First-principles data

Task: estimate the HSE06 result for the zinc–hydrogen complex (Zn_Sn–H_i) in tetragonal rutile SnO2 (charge 0, spin 1/2, about C1 symmetry, nucleus: Sn with 6 O at 1.99 to 2.16 Å, 2.16 Å from the atom with the most spin) (remark: the isotropic part lacks core polarization).
Answer: isotropic ¹¹⁹Sn hyperfine coupling constant A_iso 128 MHz and ¹¹⁹Sn dipolar hyperfine coupling T (A∥ = a_iso + 2T) 6.47 MHz